At the r2SCAN level, Cs<sub>2</sub>CaCu<sub>3</sub>F<sub>12</sub> (R-3m) shows a spin polarization of the current of -62 %. According to r2SCAN+U, BiVSbO<sub>6</sub> (C2/c) has a net magnetization of 0.10 T.